Computed values

Calculations on Cu8ZnAl4 [Pmm2] with DFT-r2SCAN yield a (ρλ)_max (worst transport axis) of 17.3 ×10⁻¹⁶ Ω m². With DFT-r2SCAN, we obtain for CrFe$_2$Ni [I$\bar{4}$m2] a (ρλ)_max (worst transport axis) of 12.3 ×10⁻¹⁶ Ω m² and a current spin polarisation P of 22 %. With r²SCAN+rVV10, we obtain for BaPdBi$_2$ [Cmmm] a (ρλ)_max (worst transport axis) of 60.7 ×10⁻¹⁶ Ω m². Calculations on CaCo$_2$Ge$_2$ [P4/nmm] with DFT-r2SCAN yield a (ρλ)_max (worst transport axis) of 38.7 ×10⁻¹⁶ Ω m². Calculations on Cu2Ag3Zn7 [P2/m] with DFT-r2SCAN yield a (ρλ)_max (worst transport axis) of 15.4 ×10⁻¹⁶ Ω m². Calculations on BaRh$_{12}$Si$_6$ [R$\bar{3}$m] with DFT-r2SCAN yield a (ρλ)_max (worst transport axis) of 18.9 ×10⁻¹⁶ Ω m². Calculations on Sr$_3$InO [C2/m] with r²SCAN+rVV10 yield a (ρλ)_max (worst transport axis) of 70.4 ×10⁻¹⁶ Ω m². Calculations on NbRh6In5 [Cmmm] with DFT-r2SCAN yield a (ρλ)_max (worst transport axis) of 46.9 ×10⁻¹⁶ Ω m². Calculations on TaNbW [Fmm2] with DFT-r2SCAN yield a (ρλ)_max (worst transport axis) of 6.81 ×10⁻¹⁶ Ω m². Calculations on MnPtCu$_2$ [P4/mmm] with DFT-r2SCAN yield a (ρλ)_max (worst transport axis) of 16.9 ×10⁻¹⁶ Ω m² and a current spin polarisation P of 44 %. Calculations on CrNiPd$_4$ [C2/m] with DFT-r2SCAN yield a (ρλ)_max (worst transport axis) of 15.1 ×10⁻¹⁶ Ω m² and a current spin polarisation P of 18 %. Calculations on Hf3Te2 [I4/mmm] with r²SCAN+rVV10 yield a (ρλ)_max (worst transport axis) of 150 ×10⁻¹⁶ Ω m².